crystal; symmetry; system; method; result
B2 ruthenium aluminide; -; neutral Ru antisite on the Al site, 32-atom cell, Al-rich; PBEsol; formation energy 3.63 eV
TaSnSe4; P-3m1; As substituting for Se (next to 3 Sn), 1 in 16; PBE+D3(BJ); density of states within about 0.4 eV of the Fermi level 0.387 states/eV per atom
In3Ga3Se5Te; #8; two-dimensional crystal, 1 layer; r2SCAN+D3(BJ); "mean distance to the nearest neighbour 2.522 Å; height between the outermost atoms 5.298 Å; lattice constant a 3.936 Å; lattice constant b 20.42 Å"
alpha-BaSnP2O8; -; Si dopant on a P site, 25% Si; PBE; "net spin moment of the cell 0.959 μB; largest spin moment on one atom 0.255 μB"